DFT results

1. amorphous In-Ga-Zn oxide (In:Ga:Zn = 1:4:1), Ga atom (with a share of the trapped electrons; neighbours O at 1.88, 1.92 and 2.06 Å; nearest metal Ga at 2.47 Å; 1.7 Å from the defect) at an O vacancy holding one H (charge -1; as H on metal; the missing O was bonded to 2 Ga and 1 Zn; nearest metals Ga at 1.3 Å, Ga at 1.7 Å, Zn at 2.1 Å, Ga at 3.0 Å and Ga at 3.5 Å): r2SCAN (remark: not checked against measurements; a learned potential made the glass; metals trap two of the electrons, and in HSE06 such forms are almost never as stable as charge +1; without the cell's charged background, about 0.2 eV higher per unit of positive charge; with the core hole its sign may differ) initial-state Ga 1s binding energy relative to the average for gallium in the defect-free film -0.17 eV, initial-state ΔBE(Ga 1s) vs. the same atom without the defect -0.03 eV